Q: What does r2SCAN+rVV10 give for a vacuum-separated Hf₀.₅Zr₀.₅O₂ (1̄11) slab containing 6 cation layers and constructed from the monoclinic structure (space group P21/c) (Hf and Zr in alternate planes, with 2 H2O taken up on each face, doped with 2 La for Hf and 1 O vacancy per 44 Å² cell, dopants in the second cation layer at the face with the higher vacuum level before doping) (remark: not checked against measurements; sensitive to the arrangement of H)?
A: The change on doping in the vacuum-level step (face with the higher vacuum level before doping minus face with the lower vacuum level before doping) is -0.08 eV.